## diamond cubic Si [Fd-3m], Hf migration by the interstitial mechanism, path: the lowest for long-range travel, charge +1
DFT (PBEsol) results
remark: a change of spin could lower the barrier; the same calculation in r2SCAN missed its lab check
pressure derivative of the migration barrier, dE_m/dP: 7.9 Å³
rate of change of the diffusion barrier with equibiaxial tensile strain in the (001) plane: -56 meV/%
min. dE_m/dε over orientations (uniaxial stress ∥ [110], tensile ε > 0): -77 meV/%
maximum strain derivative of the migration barrier over orientations, uniaxial stress along [110] (tensile strain positive): 25 meV/%

## HfO2 [Pca21], P migration by the interstitial mechanism, path: the lowest for long-range travel along one line, charge -1
DFT (r2SCAN) results
remark: a rival form or path lies close; not checked against measurements
pressure derivative of the migration barrier, dE_m/dP: -2.2 Å³
rate of change of the diffusion barrier with equibiaxial tensile strain in the (001) plane: 128 meV/%
dE_m/dε (uniaxial stress ∥ [100], tensile ε > 0): 45 meV/%

## Al [#225], migration of the Ru_Al–V_Al pair, path: the lowest for long-range travel
DFT (PBEsol) results
remark: a rival form or path lies close; this method missed its lab check
pressure derivative of the migration barrier, dE_m/dP: 11.0 Å³
strain derivative of the migration barrier for biaxial strain in the (111) plane (tensile positive), minimum over orientations: -77 meV/%
maximum ∂E_m/∂ε_biax over orientations, (111) plane, tensile strain positive: -48 meV/%
min. dE_m/dε over orientations (uniaxial stress ∥ [100], tensile ε > 0): -28 meV/%
maximum strain derivative of the migration barrier over orientations, uniaxial stress along [100] (tensile strain positive): -11 meV/%

## 4H-SiC, migration of the Bi_Si–V_Si pair, path: the lowest for long-range travel within one plane, charge +1
hybrid DFT (HSE06) results
remark: a rival form or path lies close; not checked against measurements
pressure derivative of the migration barrier, dE_m/dP: 11.7 Å³

## cubic CaF2, interstitial As (As_i) diffusion, path: the lowest for long-range travel within one plane, charge -1
DFT (PBEsol) results
remark: a rival form or path lies close; not checked against measurements
pressure derivative of the migration barrier, dE_m/dP: -0.5 Å³
strain derivative of the migration barrier for biaxial strain in the (001) plane (tensile positive), minimum over orientations: -49 meV/%
maximum ∂E_m/∂ε_biax over orientations, (001) plane, tensile strain positive: 41 meV/%
min. dE_m/dε over orientations (uniaxial stress ∥ [110], tensile ε > 0): -91 meV/%
maximum strain derivative of the migration barrier over orientations, uniaxial stress along [110] (tensile strain positive): 66 meV/%

## monoclinic ZrO2, migration of the S_O–V_O pair, path: the lowest for long-range travel within one plane, charge +2
DFT (PBEsol) results
remark: a rival form or path lies close; not checked against measurements
pressure derivative of the migration barrier, dE_m/dP: 2.2 Å³
rate of change of the diffusion barrier with equibiaxial tensile strain in the (001) plane: 4 meV/%
dE_m/dε (uniaxial stress ∥ [100], tensile ε > 0): 53 meV/%

## C54 TiSi2 [Fddd], O migration by the interstitial mechanism, path: the lowest for long-range travel along one line
DFT (r2SCAN) results
remark: a rival form or path lies close; not checked against measurements
pressure derivative of the migration barrier, dE_m/dP: 2.3 Å³
rate of change of the diffusion barrier with equibiaxial tensile strain in the (001) plane: -123 meV/%
dE_m/dε (uniaxial stress ∥ [100], tensile ε > 0): -22 meV/%

## α-Al2O3 [#167], interstitial Zr (Zr_i) diffusion, path: the lowest for long-range travel along one line, charge +2
hybrid DFT (HSE06) results
remark: a rival form or path lies close; not checked against measurements
pressure derivative of the migration barrier, dE_m/dP: 1.7 Å³
rate of change of the diffusion barrier with equibiaxial tensile strain in the (001) plane: -53 meV/%
min. dE_m/dε over orientations (uniaxial stress ∥ [100], tensile ε > 0): -67 meV/%
maximum strain derivative of the migration barrier over orientations, uniaxial stress along [100] (tensile strain positive): 9 meV/%

## ordered Hf0.5Zr0.5O2 [#7], interstitial Ca (Ca_i) diffusion, an ordered alloy, path: the lowest for long-range travel along one line, charge +2
DFT (r2SCAN) results
remark: depends on the cell's size; a rival form or path lies close; not checked against measurements
pressure derivative of the migration barrier, dE_m/dP: 3.0 Å³
rate of change of the diffusion barrier with equibiaxial tensile strain in the (001) plane: -76 meV/%
dE_m/dε (uniaxial stress ∥ [100], tensile ε > 0): -83 meV/%

## rhombohedral LaAlO3, interstitial Cl (Cl_i) diffusion, path: the lowest for long-range travel, charge +1
DFT (r2SCAN) results
remark: rough, as the host's stress is far from linear; a rival form or path lies close; depends on the cell's size; not checked against measurements
pressure derivative of the migration barrier, dE_m/dP: -0.3 Å³
rate of change of the diffusion barrier with equibiaxial tensile strain in the (001) plane: 160 meV/%
min. dE_m/dε over orientations (uniaxial stress ∥ [100], tensile ε > 0): -17 meV/%
maximum strain derivative of the migration barrier over orientations, uniaxial stress along [100] (tensile strain positive): 79 meV/%

## α-quartz SiO2 [#154], interstitial H (H_i) diffusion, path: the lowest for long-range travel along one line, charge -1
hybrid DFT (HSE06) results
remark: a rival form or path lies close; not checked against measurements
pressure derivative of the migration barrier, dE_m/dP: -6.2 Å³
rate of change of the diffusion barrier with equibiaxial tensile strain in the (001) plane: 42 meV/%
min. dE_m/dε over orientations (uniaxial stress ∥ [100], tensile ε > 0): 16 meV/%
maximum strain derivative of the migration barrier over orientations, uniaxial stress along [100] (tensile strain positive): 28 meV/%

## body-centered cubic Mo, migration of the Si_Mo–V_Mo pair, path: the lowest for long-range travel
DFT (r2SCAN) results
remark: a rival form or path lies close; the same calculation in PBEsol missed its lab check
pressure derivative of the migration barrier, dE_m/dP: -0.1 Å³
strain derivative of the migration barrier for biaxial strain in the (110) plane (tensile positive), minimum over orientations: -47 meV/%
maximum ∂E_m/∂ε_biax over orientations, (110) plane, tensile strain positive: 52 meV/%
min. dE_m/dε over orientations (uniaxial stress ∥ [100], tensile ε > 0): -18 meV/%
maximum strain derivative of the migration barrier over orientations, uniaxial stress along [100] (tensile strain positive): 11 meV/%

## Rh [#225], migration of the Pd_Rh–V_Rh pair, path: the lowest for long-range travel
DFT (PBEsol) results
remark: a rival form or path lies close; this method missed its lab check
pressure derivative of the migration barrier, dE_m/dP: 2.8 Å³
strain derivative of the migration barrier for biaxial strain in the (111) plane (tensile positive), minimum over orientations: -89 meV/%
maximum ∂E_m/∂ε_biax over orientations, (111) plane, tensile strain positive: -64 meV/%
min. dE_m/dε over orientations (uniaxial stress ∥ [100], tensile ε > 0): -137 meV/%
maximum strain derivative of the migration barrier over orientations, uniaxial stress along [100] (tensile strain positive): 42 meV/%

## beta-Ga2O3, interstitial K (K_i) diffusion, path: the lowest for long-range travel along one line, charge +1
DFT (PBEsol) results
remark: a rival form or path lies close; not checked against measurements
pressure derivative of the migration barrier, dE_m/dP: 0.5 Å³
rate of change of the diffusion barrier with equibiaxial tensile strain in the (001) plane: -230 meV/%
dE_m/dε (uniaxial stress ∥ [100], tensile ε > 0): -87 meV/%

## wurtzite BeO, interstitial H (H_i) diffusion, path: the lowest for long-range travel within one plane, charge +1
DFT (PBEsol) results
remark: a rival form or path lies close; not checked against measurements
pressure derivative of the migration barrier, dE_m/dP: -1.6 Å³
rate of change of the diffusion barrier with equibiaxial tensile strain in the (001) plane: 30 meV/%
min. dE_m/dε over orientations (uniaxial stress ∥ [100], tensile ε > 0): -8 meV/%
maximum strain derivative of the migration barrier over orientations, uniaxial stress along [100] (tensile strain positive): 50 meV/%

## hcp Ru [P63/mmc], Ru migration by the vacancy mechanism, path: a nearest-neighbour hop in the basal plane
DFT (r2SCAN) results
remark: the same calculation in PBEsol missed its lab check
pressure derivative of the migration barrier, dE_m/dP: 2.9 Å³
rate of change of the diffusion barrier with equibiaxial tensile strain in the (001) plane: -81 meV/%
min. dE_m/dε over orientations (uniaxial stress ∥ [100], tensile ε > 0): -57 meV/%
maximum strain derivative of the migration barrier over orientations, uniaxial stress along [100] (tensile strain positive): 25 meV/%

## diamond (C), interstitial Li (Li_i) diffusion, path: the lowest for long-range travel, charge +1
DFT (PBEsol) results
remark: the same calculation in r2SCAN missed its lab check
pressure derivative of the migration barrier, dE_m/dP: 1.3 Å³
rate of change of the diffusion barrier with equibiaxial tensile strain in the (001) plane: -62 meV/%
min. dE_m/dε over orientations (uniaxial stress ∥ [110], tensile ε > 0): -93 meV/%
maximum strain derivative of the migration barrier over orientations, uniaxial stress along [110] (tensile strain positive): 31 meV/%

## osbornite (TiN), migration of the As_N–V_N pair, path: the lowest for long-range travel
DFT (PBEsol) results
remark: a rival form or path lies close; not checked against measurements
pressure derivative of the migration barrier, dE_m/dP: 6.5 Å³
strain derivative of the migration barrier for biaxial strain in the (001) plane (tensile positive), minimum over orientations: -285 meV/%
maximum ∂E_m/∂ε_biax over orientations, (001) plane, tensile strain positive: -148 meV/%
min. dE_m/dε over orientations (uniaxial stress ∥ [100], tensile ε > 0): -119 meV/%
maximum strain derivative of the migration barrier over orientations, uniaxial stress along [100] (tensile strain positive): -5 meV/%

## ZB GaAs, migration of the B_Ga–V_Ga pair, path: the lowest for long-range travel, charge -3
DFT (PBEsol) results
remark: the same calculation in r2SCAN missed its lab check
pressure derivative of the migration barrier, dE_m/dP: 10.0 Å³
strain derivative of the migration barrier for biaxial strain in the (001) plane (tensile positive), minimum over orientations: -90 meV/%
maximum ∂E_m/∂ε_biax over orientations, (001) plane, tensile strain positive: -12 meV/%
min. dE_m/dε over orientations (uniaxial stress ∥ [110], tensile ε > 0): -78 meV/%
maximum strain derivative of the migration barrier over orientations, uniaxial stress along [110] (tensile strain positive): 0 meV/%

## wurtzite AlN [#186], migration of the Mg_Al–V_Al pair, path: the lowest for long-range travel within one plane, charge -4
DFT (r2SCAN) results
remark: the pair may not be bound; a rival form or path lies close; not checked against measurements
pressure derivative of the migration barrier, dE_m/dP: -2.1 Å³
rate of change of the diffusion barrier with equibiaxial tensile strain in the (001) plane: 85 meV/%
min. dE_m/dε over orientations (uniaxial stress ∥ [100], tensile ε > 0): -40 meV/%
maximum strain derivative of the migration barrier over orientations, uniaxial stress along [100] (tensile strain positive): 131 meV/%

## sinoite (Si2N2O), interstitial Ti (Ti_i) diffusion, path: the lowest for long-range travel along one line, charge +2
DFT (r2SCAN) results
remark: a rival form or path lies close; not checked against measurements
pressure derivative of the migration barrier, dE_m/dP: 7.3 Å³

## α-Ti [#194], migration of the Zr_Ti–V_Ti pair, path: the lowest for long-range travel
DFT (PBEsol) results
remark: a rival form or path lies close; this method missed its lab check
pressure derivative of the migration barrier, dE_m/dP: -1.0 Å³
rate of change of the diffusion barrier with equibiaxial tensile strain in the (001) plane: 34 meV/%
min. dE_m/dε over orientations (uniaxial stress ∥ [100], tensile ε > 0): -9 meV/%
maximum strain derivative of the migration barrier over orientations, uniaxial stress along [100] (tensile strain positive): 41 meV/%

## hexagonal La2O3 [#164], migration of the F_O–V_O pair, path: the lowest for long-range travel within one plane, charge +3
hybrid DFT (HSE06) results
remark: the pair may not be bound; a rival form or path lies close; not checked against measurements
pressure derivative of the migration barrier, dE_m/dP: 3.8 Å³
rate of change of the diffusion barrier with equibiaxial tensile strain in the (001) plane: -44 meV/%
min. dE_m/dε over orientations (uniaxial stress ∥ [100], tensile ε > 0): -18 meV/%
maximum strain derivative of the migration barrier over orientations, uniaxial stress along [100] (tensile strain positive): 0 meV/%

## MgO [Fm-3m], F migration by the vacancy mechanism, path: the lowest for long-range travel, on O's site, paired with a vacancy of O, charge +1
hybrid DFT (HSE06) results
remark: a rival form or path lies close; not checked against measurements
pressure derivative of the migration barrier, dE_m/dP: 10.4 Å³
strain derivative of the migration barrier for biaxial strain in the (001) plane (tensile positive), minimum over orientations: -157 meV/%
maximum ∂E_m/∂ε_biax over orientations, (001) plane, tensile strain positive: -143 meV/%
min. dE_m/dε over orientations (uniaxial stress ∥ [110], tensile ε > 0): -118 meV/%
maximum strain derivative of the migration barrier over orientations, uniaxial stress along [110] (tensile strain positive): -31 meV/%